When the (100) facet of Al3As2Bi (I-4m2) (slab thickness = 6.2 Å) is calculated with PET-OMAD-S (machine-learned potential), the surface energy γ is 0.62 J m-2.
When the (11-20) surface of NaYS2 (R-3m) (8.0 Å film) is calculated with PBE, the electron affinity is 2.57 eV.
When a sheet of MgZnCl4 is calculated with MACE-MPA-0 (machine-learned potential), the maximum phonon frequency at Γ (simulation cell) is 328.0 1/cm.
We ran PBEsol on the (101) facet of MnFe (P4/mmm) (slab thickness = 11.9 Å) (remark: doubtful) and found that its electron work function is 5.16 eV.
When NiAl6 (R-3m) is calculated with PET-OMat-S (machine-learned potential), the ΔEf is -0.13 eV/atom.
When a neutral monovacancy in hexagonal diamond (C) (supercell of 72 atoms) is calculated with r²SCAN+rVV10 (remark: doubtful), the net spin magnetisation per cell is 2 Bohr magnetons.
When KAgAlF5 (Pmmm) is calculated with PET-MAD-S 1.6 (machine-learned potential), the maximum phonon frequency at Γ (simulation cell) is 648.0 1/cm.
We ran HSE06@PBE on the (100) facet of In3P2As (I-4m2) (slab thickness = 4.3 Å) and found that its calculated energy gap is 2.30 eV.
We ran r²SCAN+SOC on a neutral Ta interstitial in ordered Ta0.5Nb0.5P (Cm) (relative to the pure elements, supercell of 36 atoms) (remark: doubtful: it includes the strain energy of another functional's geometry) and found that its E_form is 6.25 eV.
We ran SevenNet-0 (machine-learned potential) on a neutral Cl interstitial in Y2PCl3 (P4/mmm) (24-atom cell, from the pure elements) and found that its E_form is -0.36 eV.
We ran vdW-DF-cx on a neutral Mo-on-Se antisite (next to 3 W) in ordered W0.5Mo0.5Se2 (P-6m2) (relative to the pure elements, supercell of 24 atoms) (remark: doubtful: it includes the strain energy of another functional's geometry) and found that its E_form is 5.00 eV.
We ran PBE on In substituting for Zr in BaZrO3 (Cmmm) (under +0.8% of biaxial strain in the (110) plane, 16.7% In) (remark: doubtful) and found that its net spin magnetisation per cell is 0.467 Bohr magnetons and its maximum spin magnetic moment on a single atom is 0.033 Bohr magnetons.
When Al3N2As (Imm2) is calculated with r²SCAN+SOC, the calculated energy gap is 0.00 eV.
When orthorhombic PtSi (Pnma) is calculated with LAK, the density of states within about 0.4 eV of the Fermi energy is 0.245 states/eV per atom.
We ran PBEsol on As-site Se (site 3 of 5) in ordered In0.8Ga0.2As (R3m) (substituted fraction x = 1/20) and found that its calculated energy separation between the highest filled and lowest empty states is 0.000 eV.
We ran PBE+U on the (010) facet of TiNbO4 (Cmmm) (slab thickness = 10.1 Å) and found that its electron work function is 3.87 eV.